hybrid DFT (HSE06) gives interstitial H near the interface of amorphous SiO2 on β-Ga2O3(-201) (5.2 Å into the β-Ga2O3 from interface 1, bonded to 1 O at charge +1, bonded to 1 Ga at charge -1, Fermi level at the VBM of β-Ga2O3, against H2 molecules) (remark: one site in one model; not checked against measurements) an E_f (q = -1) of 4.90 eV.